We ran PBE+D3(BJ) on HfPtS4 (P2/m) (uniaxial strain ε = -1.5% along [100]) and found that its hole mass (harmonic mean over directions) is 0.559 m_e, its energy relative to the unstrained cell is 0.638 meV/atom and its uniaxial stress, positive in tension is -0.610 GPa.
When RbAsF6 (R-3) (uniaxial strain ε = -1.6% along [0001]) is calculated with PBE+D3 (remark: doubtful: this method may have relaxed the cell to another structure than the given one), the hole mass (harmonic mean over directions) is 4.133 m_e, the energy relative to the unstrained cell is 0.448 meV/atom and the uniaxial stress, positive in tension is -0.541 GPa.